[HSE06+D3(BJ)] NbPtS2Se2 (No. 6), at p = 4 GPa: D(E) averaged from about 0.2 eV below to about 0.2 eV above EF = 0.291 states/eV per atom
[GAM] AuCaLaSSe2 (No. 63): cell volume per atom = 27 Å^3/atom